Calculated properties

We ran r²SCAN on O5Ti3 [C2/m] (biaxial ε_∥ = -1%, (100) plane) and found that its distance from oxygen to the furthest atom in its first coordination sphere is 2.181 Å and its strain component in the direction normal to (100) is 1.225 %.
We ran CHGNet 0.3.0 (machine-learned potential) on SiGe [Cm] (-1.2% uniaxial strain along [010]) and found that its volume per atom is 22 Å³ per atom.
When BiGe2S5Sb [R3m] is calculated with rev-vdW-DF2, the volume per atom is 23 Å³ per atom.
We ran PBE+D3(BJ) on 3R-NbS2 and found that its mass per unit volume is 4.709 g/cm³, its mean nearest-neighbour distance is 2.464 Å, its unit-cell edge length a is 3.299 Å, its c-axis lattice parameter is 17.63 Å and its average distance from the Nb site to its 6 nearest neighbors is 2.465 Å. When it is measured, the density is 4.4 g/cm³ (rhombohedral, 298 K) and a = 3.33, c = 17.91 Å (rhombohedral).
We ran SevenNet-l3i5 (machine-learned potential) on CoCuIn2 [P4/mmm] (remark: not the ground state; doubtful: it relaxed to a cell whose proportions differ from the given one's by over 8%) and found that its formation enthalpy is 0.1 eV/atom.
When F12PdPtRb4 [R-3m] (biaxial ε_∥ = -1.6%, (0001) plane) is calculated with PBEsol, the theoretical minimum direct band gap is 1.485 eV.
We ran r²SCAN on C2HfTa [Cm] (biaxial ε_∥ = -1%, (001) plane) and found that its distance from hafnium to the furthest atom in its first coordination sphere is 2.302 Å and its strain component in the direction normal to (001) is 0.485 %.
We ran AM05 on ClMgN3Zr2 [P4/mmm] and found that its arithmetic mean of the Voigt and Reuss shear moduli is 72.66 GPa, its E_Hill is 189.9 GPa, its C11 is 374.7 GPa, its C12 is 84.92 GPa, its C13 is 51.26 GPa and its C33 is 351.3 GPa.
We ran PBEsol on CeCo2LaSi2 [P4mm] (+1% equibiaxial strain in (001), other strain components zero) and found that its theoretical energy band gap is 0.0 eV.
We ran PBE+U on Bi3Gd5Ni [P63/mcm] and found that its unit-cell edge length a is 9.402 Å and its c-axis lattice parameter is 6.566 Å.
When GeNi8Si7 [Cm] (biaxial ε_∥ = -1%, (001) plane) is calculated with MACE-MPA-0 (machine-learned potential), the strain energy is 1.587 meV per atom and the ⟨σ_∥⟩ (tension positive) is -2.092 GPa.
When Ag2Al5IrRu [Pmm2] (cell parameters taken from RuIrCu2Al5) is calculated with PBEsol, the electronic density of states near the Fermi level (within about 0.2 eV) is 0.694 states/eV per atom.
We ran r²SCAN on ClLa5Pb3 [P63/mcm] and found that its lowest optical-branch frequency at the BZ center (negative for an imaginary mode) is 38.12 cm-1.
When CrWO2 [P-6] is calculated with PBE, the electronic density of states near the Fermi level (within about 0.4 eV) is 0.680 states/eV per atom, the near-E_F spin polarization is 42.96 % and the maximum local spin moment is 3.305 μ_B.
When AlBi3Sc2 [P-6m2] is calculated with r²SCAN, the electronic density of states near the Fermi level (within about 0.2 eV) is 0.286 states/eV per atom.
We ran MACE-MPA-0 (machine-learned potential) on NbO8RhSr4 [C2/m] and found that its compression modulus is 117 GPa.
We ran r²SCAN on ScGa2BN4 [P3m1] and found that its mass per unit volume is 4.816 g/cm³, its mean nearest-neighbour distance is 1.817 Å, its unit-cell edge length a is 3.141 Å, its c-axis lattice parameter is 10.14 Å and its average distance from the Ga site to its 4 nearest neighbors is 1.940 Å.
When CdZr2 [I4/mmm] is calculated with PET-OMAD-S (machine-learned potential), the lowest optical-branch frequency at the BZ center (negative for an imaginary mode) is 97.89 cm-1.
When CdLi2P2Zn [P-4m2] (uniaxially strained by +2% along [100], zero transverse strain) is calculated with PBE, the lowest optical-branch frequency at the BZ center (negative for an imaginary mode) is 81.56 cm-1.
When Sn [I4/mmm] is calculated with GFN1-xTB (tight binding), the compression modulus is 53 GPa. Measurements on Sn (I41/amd) find a bulk modulus of 58.2 GPa (cast).
When K6S4Zn [P63mc] is calculated with PBEsol (remark: doubtful), the directionally averaged hole effective mass (harmonic mean) is 1.380 mₑ.
When As2In5NP2 [R3m] is calculated with PBEsol, the volume per atom is 24 Å³ per atom.
We ran LDA on LiNbO3-type GeO3Zn [R3c] (biaxial ε_∥ = +2%, (10-10) plane) and found that its average electron effective mass is 0.22 mₑ.
When Co7Ge6Ti4 [Im-3m] is calculated with r²SCAN (remark: doubtful), the electronic density of states near the Fermi level (within about 0.4 eV) is 0.536 states/eV per atom.
We ran r²SCAN on Au3In4Sn2 [P-3m1] (+0.75% uniaxial strain along [0001]) and found that its electronic density of states near the Fermi level (within about 0.2 eV) is 0.335 states/eV per atom, its strain energy is 0.215 meV per atom and its uniaxial tensile stress (negative in compression) is 0.534 GPa.
We ran PBEsol on Ga2Th [P6/mmm] and found that its theoretical energy band gap is 0.0 eV. Experimentally, Ga2Th (Cc type, tetragonal, I41/amd) has a band gap of 0 eV (a metal, no gap).
We ran r²SCAN on Co2NiRuSi8 [P2/m] and found that its electronic density of states near the Fermi level (within about 0.4 eV) is 0.323 states/eV per atom.
When Fe2N [P-31m] is calculated with r²SCAN (remark: doubtful: it includes the strain energy of another functional's geometry), the formation enthalpy is 0.1 eV/atom. As measured, Fe2N (orthorhombic, Pbcn) has a formation enthalpy of -3.8 kJ/mol (298 K).
We ran SevenNet-l3i5 (machine-learned potential) on La2CrFeO6 [P4/mmm] (remark: not the ground state; without LO-TO splitting) and found that its maximum zone-center phonon frequency (no LO-TO splitting) is 692 cm-1.
When wurtzite AlAs [P63mc] (on the lattice of GaAs) is calculated with GFN1-xTB (tight binding), the arithmetic mean of the Voigt and Reuss shear moduli is 25.51 GPa, the E_Hill is 60.84 GPa, the C11 is 69.56 GPa, the C12 is 18.12 GPa, the C13 is 8.81 GPa and the C33 is 86.44 GPa. Experimentally, unstrained AlAs (F-43m) has a shear modulus of 42.4 GPa and a Young's modulus of 116 GPa.
When CuLiS3Zr [Cmcm] is calculated with LDA (remark: doubtful: it includes the strain energy of another functional's geometry), the formation enthalpy is -1.3 eV/atom.
When SSeZn2 [P3m1] is calculated with LDA, the formation enthalpy is -0.8 eV/atom.